compound & symmetry & theory & result \\
\hline
B2 ZrOs & - & revTPSS & density of states within about 0.2 eV of the Fermi level 0.200 states/eV per atom \\
NiAl2 & P-3m1 & PBEsol & density of states within about 0.2 eV of the Fermi level 0.406 states/eV per atom; mean Fermi velocity 5.972 10⁵ m/s \\